Relaxed structures from a DFT study of Si on Ga's site at the Sb core of the 90° Shockley partial in GaSb (F-43m)

They can include metastable forms and reference structures, such as a clean host or a free molecule. Learned potentials proposed many of the starting structures, and made any amorphous part.

The defect in the dipole's cell (Ga287Sb288Si, charge +1), relaxed in r2SCAN:
576
Lattice="21.2393 -21.3152 0.0118 23.7565 21.3152 -0.032 0 0 17.3492" pbc="T T T"
Sb 22.122 -18.208 0.012
Ga 24.6 -17.309 0.01
Sb 24.492 -14.653 0.007
Ga 19.501 -13.742 0.012
Ga 26.959 -13.721 0.001
Sb 11.887 -11.108 0.031
Sb 19.449 -11.084 0.008
Sb 26.922 -11.08 -0.001
Ga 21.961 -10.204 0.006
Sb 29.426 -7.568 -0.006
Sb 21.988 -7.545 0.007
Ga 24.496 -6.656 0.002
Ga 31.917 -6.71 0.015
Ga 9.303 -6.621 0.018
Ga 16.986 -6.647 0
Sb 31.961 -4.058 0.013
Sb 9.214 -3.957 0.019
Sb 17.107 -3.986 -0.005
Sb 24.613 -3.995 0.002
Ga 4.148 -3.102 0.018
Ga 19.658 -3.108 0
Ga 27.124 -3.098 -0.006
Sb 20.012 -0.461 0.001
Ga 1.23 0.449 0.035
Sb 22.854 3.104 -0.003
Sb 38.328 3.084 0.031
Sb 15.517 3.231 -0.002
Ga 33.084 3.931 0.042
Ga 25.377 4.013 -0.004
Ga 40.863 4.036 0.012
Ga 17.994 4.053 0
Sb 33.085 6.616 0.02
Sb 18.064 6.686 0.004
Sb 25.495 6.669 -0.002
Ga 35.616 7.507 -0.024
Ga 20.547 7.564 -0.004
Ga 28.014 7.553 0.001
Sb 20.571 10.211 0.001
Sb 28.057 10.215 -0.002
Ga 15.607 11.04 0.023
Ga 23.056 11.11 -0.008
Ga 30.573 11.103 0.011
Sb 23.021 13.765 -0.01
Sb 30.553 13.77 -0.004
Ga 18.053 14.567 -0.016
Ga 25.512 14.658 -0.012
Sb 25.408 17.315 -0.019
Ga 20.401 18.183 -0.014
Sb 3.772 -0.447 0.099
Ga 8.6 0.428 0.078
Sb 15.582 13.678 0.065
Ga 34.46 -3.277 0.185
Ga 14.95 0.672 0.341
Sb 34.976 -0.692 0.682
Ga 12.66 0.66 1.338
Sb 37.604 -0.678 1.919
Sb 13.23 -3.861 2.003
Sb 11.878 3.15 2.022
Sb 30.627 -11.104 2.143
Ga 13.175 -6.548 2.094
Ga 15.86 -3.046 2.142
Sb 31.115 -0.489 2.121
Ga 26.281 0.461 2.092
Ga 42.519 0.467 2.143
Ga 7.032 4.052 2.12
Ga 14.288 4.144 2.132
Ga 9.418 7.585 2.095
Ga 24.122 18.192 2.148
Sb 18.404 -18.194 2.181
Ga 20.896 -17.286 2.183
Sb 20.761 -14.637 2.178
Sb 28.191 -14.625 2.152
Ga 15.693 -13.804 2.18
Ga 23.256 -13.752 2.174
Sb 15.645 -11.113 2.172
Sb 23.207 -11.098 2.171
Ga 33.126 -10.295 2.158
Ga 10.619 -10.162 2.193
Ga 18.179 -10.214 2.181
Ga 25.697 -10.203 2.171
Sb 33.112 -7.668 2.164
Sb 25.719 -7.551 2.169
Sb 10.636 -7.466 2.18
Sb 18.211 -7.539 2.187
Ga 20.742 -6.661 2.178
Ga 28.214 -6.674 2.161
Sb 5.455 -3.967 2.195
Sb 20.866 -3.997 2.183
Sb 28.307 -4.015 2.163
Ga 38.003 -3.294 2.168
Ga 30.803 -3.154 2.187
Ga 23.394 -3.095 2.167
Ga 7.964 -3.022 2.231
Sb 16.414 -0.432 2.243
Sb 23.73 -0.444 2.15
Ga 18.905 0.446 2.201
Sb 4.595 3.099 2.169
Sb 19.148 3.101 2.171
Sb 26.638 3.107 2.151
Si 36.932 3.868 2.169
Ga 21.643 4.001 2.168
Ga 29.207 3.972 2.159
Sb 36.893 6.538 2.16
Sb 29.288 6.646 2.161
Sb 21.76 6.657 2.166
Sb 14.351 6.754 2.167
Ga 31.828 7.515 2.205
Ga 16.845 7.557 2.173
Ga 24.256 7.564 2.166
Sb 16.853 10.19 2.187
Sb 24.299 10.223 2.165
Sb 31.863 10.207 2.179
Ga 19.328 11.085 2.17
Ga 26.803 11.119 2.164
Sb 19.289 13.732 2.169
Sb 26.784 13.781 2.161
Ga 21.762 14.635 2.16
Ga 29.292 14.685 2.167
Sb 21.653 17.29 2.151
Sb 23.778 20.852 2.16
Ga 35.586 -6.827 2.274
Ga 5.084 0.456 2.25
Sb 34.318 3.035 2.288
Sb 35.556 -4.195 2.374
Sb 7.675 -0.359 2.415
Ga 33.578 0.426 2.622
Sb 12.67 -0.381 3.87
Ga 12.081 -2.975 4.226
Sb 41.221 -0.459 4.242
Ga 29.876 0.446 4.241
Ga 38.635 0.436 4.177
Ga 10.673 4.103 4.22
Sb 10.656 6.731 4.249
Sb 24.485 -14.656 4.344
Ga 19.499 -13.755 4.346
Ga 26.964 -13.768 4.336
Sb 11.887 -11.117 4.345
Sb 19.452 -11.097 4.343
Sb 26.91 -11.123 4.335
Ga 29.391 -10.256 4.318
Ga 14.396 -10.159 4.332
Ga 21.963 -10.214 4.34
Sb 21.992 -7.556 4.339
Sb 29.382 -7.623 4.329
Sb 14.412 -7.466 4.302
Ga 31.882 -6.855 4.332
Ga 24.495 -6.657 4.335
Sb 31.881 -4.236 4.33
Sb 24.611 -4.001 4.33
Ga 19.623 -3.086 4.348
Ga 27.115 -3.108 4.327
Sb 27.387 -0.453 4.301
Ga 1.251 0.459 4.33
Sb 15.436 3.097 4.276
Sb 22.869 3.105 4.332
Sb 30.448 3.062 4.346
Sb 38.295 3.11 4.293
Sb 8.205 3.225 4.324
Ga 17.922 3.982 4.333
Ga 25.394 4.009 4.322
Ga 40.857 4.022 4.289
Sb 18.033 6.636 4.34
Sb 25.511 6.673 4.327
Ga 20.52 7.531 4.333
Ga 13.128 7.595 4.334
Ga 28.031 7.567 4.326
Sb 13.118 10.218 4.34
Sb 20.557 10.183 4.333
Sb 28.083 10.239 4.327
Ga 23.041 11.093 4.334
Ga 30.604 11.15 4.338
Sb 23.009 13.75 4.33
Sb 30.618 13.836 4.328
Ga 18.053 14.589 4.348
Ga 25.498 14.642 4.326
Sb 25.385 17.298 4.319
Ga 20.407 18.2 4.312
Sb 22.131 -18.203 4.352
Ga 24.609 -17.304 4.352
Sb 16.981 -14.642 4.353
Ga 16.96 -6.608 4.353
Ga 9.387 -6.499 4.358
Sb 39.218 -4.077 4.364
Sb 17.048 -3.936 4.362
Sb 9.414 -3.79 4.359
Ga 4.114 -3.116 4.351
Sb 3.758 -0.458 4.353
Sb 19.992 -0.439 4.422
Ga 15.155 0.427 4.391
Ga 22.541 0.455 4.358
Sb 33.078 6.601 4.409
Ga 35.614 7.493 4.358
Ga 15.618 11.026 4.365
Sb 15.602 13.654 4.406
Ga 34.291 -3.299 4.541
Ga 33.07 3.913 4.49
Ga 8.79 0.658 4.689
Sb 33.807 -0.702 5.077
Ga 11.072 0.647 5.693
Sb 31.151 -0.67 6.263
Sb 37.667 -0.491 6.433
Ga 42.489 0.454 6.421
Sb 11.818 3.137 6.37
Ga 9.43 7.57 6.438
Sb 18.342 -18.207 6.51
Ga 20.85 -17.307 6.511
Sb 20.743 -14.651 6.52
Sb 28.19 -14.615 6.52
Ga 23.242 -13.768 6.515
Ga 15.711 -13.731 6.519
Sb 15.679 -11.065 6.497
Sb 23.193 -11.112 6.512
Sb 30.633 -11.107 6.485
Ga 33.118 -10.256 6.52
Ga 10.622 -10.175 6.52
Ga 18.203 -10.192 6.51
Ga 25.684 -10.221 6.501
Sb 25.699 -7.572 6.505
Sb 33.11 -7.628 6.529
Sb 10.636 -7.477 6.519
Sb 18.234 -7.531 6.503
Ga 20.759 -6.656 6.506
Ga 28.192 -6.713 6.5
Ga 13.17 -6.554 6.493
Sb 28.253 -4.069 6.503
Sb 5.428 -4.002 6.51
Sb 20.882 -3.999 6.501
Sb 13.218 -3.863 6.481
Ga 30.742 -3.273 6.479
Ga 37.964 -3.165 6.507
Ga 7.924 -3.051 6.507
Ga 23.409 -3.099 6.501
Sb 23.755 -0.451 6.514
Ga 26.262 0.48 6.491
Sb 4.596 3.113 6.511
Sb 19.125 3.09 6.506
Sb 26.624 3.122 6.498
Ga 14.304 4 6.461
Ga 21.635 3.988 6.497
Ga 29.176 4.009 6.491
Ga 37.009 4.011 6.534
Ga 7.044 4.065 6.521
Sb 14.329 6.649 6.482
Sb 21.754 6.648 6.501
Sb 29.275 6.672 6.504
Sb 36.954 6.671 6.515
Ga 16.814 7.52 6.509
Ga 24.255 7.548 6.496
Ga 31.806 7.554 6.55
Sb 16.841 10.162 6.531
Sb 24.296 10.208 6.498
Sb 31.856 10.231 6.515
Ga 19.322 11.055 6.503
Ga 26.8 11.099 6.497
Sb 19.297 13.702 6.501
Sb 26.772 13.76 6.493
Ga 21.759 14.643 6.495
Ga 29.277 14.655 6.491
Sb 21.654 17.303 6.487
Ga 24.126 18.206 6.487
Sb 23.798 20.869 6.462
Ga 35.597 -6.806 6.579
Sb 35.57 -4.173 6.649
Ga 15.813 -3.006 6.554
Sb 7.336 -0.436 6.613
Ga 18.677 0.45 6.581
Ga 4.857 0.452 6.558
Sb 16.074 -0.347 6.738
Sb 34.511 3.057 6.651
Ga 35.239 0.486 6.954
Sb 11.071 -0.414 8.203
Ga 30.133 0.45 8.544
Sb 14.447 -7.512 8.64
Ga 11.713 -3.005 8.552
Sb 27.549 -0.457 8.595
Sb 41.387 -0.467 8.629
Ga 38.907 0.439 8.557
Sb 30.467 3.092 8.638
Ga 10.686 4.083 8.558
Sb 10.648 6.71 8.606
Ga 13.132 7.551 8.647
Sb 22.11 -18.208 8.685
Ga 24.59 -17.31 8.684
Sb 24.49 -14.654 8.683
Sb 16.978 -14.631 8.689
Ga 19.49 -13.744 8.689
Ga 26.958 -13.721 8.676
Sb 11.882 -11.09 8.698
Sb 19.449 -11.083 8.685
Sb 26.922 -11.08 8.673
Ga 14.407 -10.187 8.67
Ga 21.96 -10.204 8.681
Ga 29.414 -10.213 8.653
Sb 29.427 -7.568 8.669
Sb 21.988 -7.545 8.682
Ga 24.496 -6.656 8.677
Ga 31.918 -6.707 8.69
Ga 9.303 -6.622 8.689
Ga 16.987 -6.643 8.675
Sb 31.965 -4.055 8.689
Sb 39.206 -4.098 8.653
Sb 9.214 -3.958 8.692
Sb 17.108 -3.983 8.669
Sb 24.612 -3.995 8.676
Ga 4.146 -3.101 8.692
Ga 19.659 -3.106 8.674
Ga 27.121 -3.099 8.668
Sb 20.013 -0.46 8.675
Ga 1.226 0.45 8.709
Ga 22.525 0.458 8.657
Sb 8.267 3.105 8.659
Sb 22.856 3.105 8.669
Sb 38.35 3.067 8.672
Sb 15.518 3.231 8.673
Ga 25.38 4.013 8.667
Ga 40.845 4.026 8.667
Ga 17.996 4.053 8.675
Sb 33.092 6.61 8.701
Sb 18.065 6.686 8.678
Sb 25.495 6.669 8.671
Ga 35.619 7.534 8.68
Ga 20.547 7.564 8.671
Ga 28.015 7.551 8.676
Sb 13.124 10.178 8.656
Sb 20.572 10.211 8.676
Sb 28.059 10.214 8.672
Ga 15.607 11.042 8.698
Ga 23.056 11.11 8.667
Ga 30.574 11.103 8.688
Sb 15.583 13.679 8.741
Sb 23.02 13.765 8.664
Sb 30.553 13.771 8.67
Ga 18.051 14.574 8.659
Ga 25.511 14.658 8.663
Sb 25.407 17.315 8.656
Ga 20.403 18.181 8.659
Sb 3.768 -0.447 8.772
Ga 8.599 0.427 8.753
Ga 33.058 3.919 8.754
Ga 34.464 -3.267 8.862
Ga 14.95 0.672 9.015
Sb 34.983 -0.687 9.372
Ga 12.661 0.659 10.013
Sb 37.623 -0.654 10.595
Sb 13.23 -3.858 10.677
Sb 11.879 3.15 10.696
Sb 28.19 -14.626 10.827
Ga 23.25 -13.755 10.848
Sb 15.654 -11.1 10.846
Sb 23.205 -11.1 10.845
Sb 30.627 -11.103 10.818
Ga 33.126 -10.293 10.833
Ga 25.695 -10.205 10.845
Sb 33.113 -7.666 10.838
Sb 25.717 -7.553 10.844
Ga 28.211 -6.676 10.835
Ga 13.175 -6.545 10.769
Sb 28.302 -4.019 10.837
Ga 38.004 -3.27 10.843
Ga 23.394 -3.093 10.842
Ga 15.861 -3.044 10.816
Sb 31.1 -0.501 10.795
Sb 23.729 -0.443 10.825
Ga 26.278 0.461 10.767
Ga 42.514 0.474 10.815
Sb 4.587 3.099 10.844
Sb 19.151 3.101 10.846
Sb 26.633 3.107 10.826
Ga 36.926 3.866 10.843
Ga 21.647 4.001 10.843
Ga 29.199 3.972 10.835
Ga 7.026 4.051 10.795
Ga 14.288 4.144 10.806
Sb 29.289 6.646 10.836
Sb 36.885 6.574 10.832
Sb 21.761 6.656 10.84
Sb 14.352 6.754 10.842
Ga 9.418 7.585 10.769
Ga 16.845 7.558 10.848
Ga 24.256 7.564 10.84
Sb 24.3 10.223 10.839
Ga 19.327 11.088 10.844
Ga 26.804 11.119 10.839
Sb 19.287 13.736 10.844
Sb 26.784 13.781 10.835
Ga 21.761 14.635 10.835
Ga 29.292 14.685 10.842
Sb 21.652 17.288 10.825
Ga 24.12 18.194 10.823
Sb 23.773 20.853 10.834
Sb 18.384 -18.191 10.854
Ga 20.876 -17.291 10.857
Sb 20.755 -14.639 10.852
Ga 15.658 -13.785 10.855
Ga 10.618 -10.155 10.868
Ga 18.181 -10.203 10.855
Sb 10.635 -7.461 10.855
Sb 18.215 -7.531 10.861
Ga 35.587 -6.821 10.949
Ga 20.744 -6.656 10.852
Sb 5.454 -3.966 10.87
Sb 20.868 -3.994 10.858
Ga 30.796 -3.16 10.86
Ga 7.964 -3.024 10.905
Sb 16.415 -0.43 10.918
Ga 18.907 0.446 10.876
Ga 5.08 0.456 10.925
Ga 31.83 7.514 10.88
Sb 16.853 10.19 10.862
Sb 31.865 10.207 10.853
Sb 35.562 -4.189 11.049
Sb 34.283 3.009 10.964
Sb 7.672 -0.361 11.089
Ga 33.543 0.444 11.282
Sb 12.67 -0.381 12.545
Ga 12.082 -2.975 12.901
Sb 41.228 -0.465 12.919
Ga 29.869 0.446 12.915
Ga 38.657 0.454 12.875
Ga 10.672 4.103 12.893
Sb 10.656 6.731 12.923
Sb 22.119 -18.203 13.028
Ga 24.599 -17.305 13.028
Sb 24.483 -14.657 13.017
Sb 16.974 -14.646 13.014
Ga 19.488 -13.756 13.017
Ga 26.962 -13.77 13.01
Sb 11.882 -11.1 13.027
Sb 19.452 -11.097 13.016
Sb 26.908 -11.124 13.009
Ga 29.39 -10.257 12.993
Ga 14.395 -10.152 13.002
Ga 21.962 -10.214 13.014
Sb 21.992 -7.556 13.013
Sb 29.381 -7.624 13.003
Sb 14.413 -7.461 12.977
Ga 31.881 -6.855 13.007
Ga 24.494 -6.658 13.01
Ga 16.961 -6.605 13.027
Ga 9.388 -6.501 13.035
Sb 31.881 -4.238 13.003
Sb 39.216 -4.068 13.038
Sb 24.61 -4.001 13.005
Sb 17.049 -3.934 13.037
Sb 9.415 -3.79 13.035
Ga 4.113 -3.116 13.026
Ga 19.624 -3.084 13.023
Ga 27.113 -3.109 13.001
Sb 3.754 -0.457 13.028
Sb 27.382 -0.454 12.977
Ga 1.246 0.46 13.004
Ga 22.542 0.455 13.034
Sb 15.437 3.098 12.95
Sb 22.87 3.105 13.009
Sb 30.428 3.063 13.029
Sb 38.318 3.098 13.004
Sb 8.204 3.224 12.996
Ga 17.923 3.982 13.008
Ga 25.396 4.009 13
Ga 40.84 4.012 12.982
Sb 18.034 6.636 13.014
Sb 25.511 6.673 13.002
Ga 20.521 7.531 13.007
Ga 35.619 7.519 13.001
Ga 13.128 7.595 13.009
Ga 28.032 7.566 13
Sb 13.118 10.218 13.014
Sb 20.557 10.184 13.006
Sb 28.084 10.238 13.002
Ga 15.618 11.027 13.039
Ga 23.041 11.093 13.008
Ga 30.605 11.151 13.01
Sb 23.008 13.75 13.005
Sb 30.618 13.837 13.003
Ga 18.051 14.596 13.022
Ga 25.498 14.643 13
Sb 25.384 17.298 12.993
Ga 20.41 18.198 12.989
Sb 19.993 -0.438 13.097
Ga 15.155 0.427 13.066
Ga 33.041 3.906 13.127
Sb 33.086 6.6 13.077
Sb 15.603 13.655 13.08
Ga 34.29 -3.296 13.212
Ga 8.789 0.658 13.363
Sb 33.799 -0.701 13.734
Ga 11.072 0.648 14.367
Sb 31.151 -0.673 14.933
Sb 11.818 3.137 15.043
Sb 37.667 -0.489 15.115
Ga 42.489 0.455 15.094
Ga 14.304 4 15.135
Ga 9.43 7.57 15.113
Sb 23.797 20.87 15.14
Sb 18.341 -18.206 15.193
Ga 20.85 -17.307 15.199
Sb 20.743 -14.651 15.189
Sb 28.19 -14.616 15.194
Ga 23.242 -13.768 15.188
Ga 15.71 -13.732 15.177
Sb 15.678 -11.065 15.167
Sb 23.192 -11.113 15.186
Sb 30.632 -11.108 15.159
Ga 33.118 -10.256 15.194
Ga 10.623 -10.175 15.201
Ga 18.203 -10.192 15.181
Ga 25.683 -10.222 15.176
Sb 25.698 -7.573 15.18
Sb 33.11 -7.629 15.203
Sb 10.636 -7.477 15.201
Sb 18.234 -7.532 15.177
Ga 20.759 -6.656 15.18
Ga 28.191 -6.714 15.174
Ga 13.17 -6.553 15.168
Sb 28.253 -4.07 15.176
Sb 5.428 -4.002 15.184
Sb 20.882 -3.999 15.176
Sb 13.219 -3.863 15.157
Ga 30.741 -3.275 15.15
Ga 37.964 -3.163 15.188
Ga 7.924 -3.051 15.182
Ga 23.409 -3.099 15.177
Ga 15.813 -3.006 15.23
Sb 23.756 -0.451 15.191
Ga 4.856 0.451 15.232
Ga 26.263 0.48 15.169
Sb 4.596 3.112 15.184
Sb 19.125 3.091 15.181
Sb 26.622 3.123 15.181
Ga 21.635 3.988 15.172
Ga 29.173 4.01 15.173
Ga 37.006 4.009 15.195
Ga 7.043 4.065 15.193
Sb 14.329 6.649 15.156
Sb 21.754 6.648 15.175
Sb 29.275 6.673 15.18
Sb 36.953 6.67 15.165
Ga 16.814 7.52 15.183
Ga 24.255 7.548 15.171
Ga 31.806 7.556 15.207
Sb 16.841 10.162 15.205
Sb 24.296 10.208 15.173
Sb 31.856 10.232 15.189
Ga 19.322 11.055 15.176
Ga 26.8 11.099 15.171
Sb 19.297 13.702 15.173
Sb 26.772 13.76 15.167
Ga 21.76 14.643 15.171
Ga 29.277 14.655 15.166
Sb 21.655 17.303 15.164
Ga 24.126 18.207 15.162
Ga 35.597 -6.806 15.253
Sb 35.57 -4.173 15.32
Sb 7.335 -0.436 15.287
Ga 18.677 0.45 15.256
Sb 34.508 3.054 15.293
Sb 16.074 -0.347 15.413
Ga 35.232 0.484 15.609
Sb 11.072 -0.413 16.876
Ga 11.712 -3.005 17.227
Ga 30.143 0.448 17.216
Ga 10.687 4.083 17.231
Sb 16.985 -14.628 17.35
Ga 14.408 -10.193 17.341
Ga 29.414 -10.214 17.327
Sb 14.446 -7.516 17.315
Sb 39.209 -4.105 17.327
Sb 27.556 -0.456 17.271
Sb 41.385 -0.46 17.305
Ga 38.893 0.424 17.255
Ga 22.525 0.457 17.333
Sb 8.268 3.105 17.332
Sb 30.484 3.091 17.318
Sb 10.648 6.71 17.28
Ga 13.132 7.55 17.321
Sb 13.124 10.178 17.33
